DFT results

Calculations on CH3C(CH2)N* + O* → CH3C(CH)N* + OH* on W(110) with r²SCAN+rVV10//rev-vdW-DF2 (remark: the same calculation in rev-vdW-DF2 missed its lab check) yield an activation barrier from the separately adsorbed reactants of 1.33 eV.
With transition-state theory with Eckart tunneling on PBE0-D3(BJ)//ωB97X-D3(BJ), we obtain for the gas-phase silylation Si(CH3)3(N(CH3)2) + Si2H6 → CH3N(CH3)Si(CH3)2SiH3 + SiH3CH3 (remark: not checked against measurements) a log10 of the rate constant in cm³ molecule⁻¹ s⁻¹ (100 °C, high-pressure limit) of -60.6, a log10 of the rate constant in cm³ molecule⁻¹ s⁻¹ (200 °C, high-pressure limit) of -51.2, a log10 of the rate constant in cm³ molecule⁻¹ s⁻¹ (300 °C, high-pressure limit) of -45.0 and a log10 of the rate constant in cm³ molecule⁻¹ s⁻¹ (400 °C, high-pressure limit) of -40.6.
With rev-vdW-DF2, we obtain for atomic H on Si-terminated PtSi(011) (axes b < a < c) a shortest bond from adsorbate H to surface Si of 1.49 Å.
With optB88-vdW//rev-vdW-DF2, we obtain for H loss from COH* to give CO* and H* on the N-terminated (10-11) facet of epsilon-TaN (remark: the same calculation in rev-vdW-DF2 missed its lab check) an activation barrier from the adsorbed reactant of 0.54 eV.
With HSE06, we obtain for a P substitutional on Si paired with a B substitutional on Si in α-quartz SiO2 (space group P3_221) (charge +1, spin 1/2, about C1 symmetry, nucleus: O with 1 B at 1.46 Å and 1 Si at 1.67 Å, 2.17 Å from the atom with the most spin) an isotropic ¹⁷O hyperfine coupling a of -54.2 MHz, an axial ¹⁷O hyperfine coupling b (A∥ = a + 2b) of -71.5 MHz, a quadrupole coupling eQVzz/h of ¹⁷O of 7.66 MHz, a field-gradient asymmetry η of 0.59, a net spin on the atom (in its Voronoi cell) of 0.434 electrons and a net s spin on the atom (in its PAW sphere) of 0.010 electrons.
With optB88-vdW//rev-vdW-DF2, we obtain for an adlayer of tmeda on Si-terminated CoSi2(111) (1.49 nm² cell, tmeda: tetramethylethylenediamine) (remark: not checked against measurements) a mean adsorption energy per adsorbate (negative if bound) (0.7 per nm²) of -1.77 eV, a mean adsorption energy per adsorbate (negative if bound) (1.3 per nm²) of -1.61 eV and a mean adsorption energy per adsorbate (negative if bound) (2.7 per nm²) of -1.42 eV.
With r2SCAN, we obtain for antipolar Pbca-HfO2 with 12.5% of the host cations replaced by carbon (stress-free, one quasi-random Hf28C4O64 cell) (remark: not checked against measurements) a shortest edge of the pseudocubic cell of 5.044 Å, a middle edge of the pseudocubic cell of 5.077 Å and a longest edge of the pseudocubic cell of 5.237 Å.
Calculations on the gas-phase silylation Ni(CH2CHCH2)2 + SiH4 → Ni(CH2CHCH2)(SiH3) + CH3CHCH2 with transition-state theory with Eckart tunneling on ωB97M-V//ωB97X-D3(BJ) (remark: not checked against measurements) yield a log10 of the rate constant in cm³ molecule⁻¹ s⁻¹ (100 °C, high-pressure limit) of -21.9, a log10 of the rate constant in cm³ molecule⁻¹ s⁻¹ (200 °C, high-pressure limit) of -20.0, a log10 of the rate constant in cm³ molecule⁻¹ s⁻¹ (300 °C, high-pressure limit) of -18.7 and a log10 of the rate constant in cm³ molecule⁻¹ s⁻¹ (400 °C, high-pressure limit) of -17.8.